Calculated properties

| Crystal | Symmetry | Theory | Remark | ω_max(Γ) [cm-1] |
|---|---|---|---|---|
| CsPaO3 | Pm-3m, #221 | r2SCAN meta-GGA | without LO-TO splitting | 326 |